formula; space group; system; theory; V/N [Å^3/atom]
TeMoO6; P4/mmm; P = 4.5 GPa; DFT-PBEsol; 13
Hf3C2; P63/mmc; -; DFT-PBEsol; 15